First-principles data

## interstitial C near the interfaces of SiO2 on 4H-SiC(0001) and (000-1), depth 0.9 Å in a-SiO2 from interface 2 with the C face (000-1) of 4H-SiC, bonding 2O+1Si (charge +1) and 2O+2Si (charge -2)
HSE06 results
remark: one site in one model; one charge is only metastable; includes a wider rearrangement of the stack; the defect moves or rebonds away from this site; this method missed its lab check; includes rebonding
vertical transition level for charge +1 to 0 above the VBM of 4H-SiC: 1.09 eV
lattice relaxation energy following the vertical +1 → 0 transition: 1.41 eV
mass-weighted displacement ΔQ between charge states +1 and 0: 4.1 amu^½ Å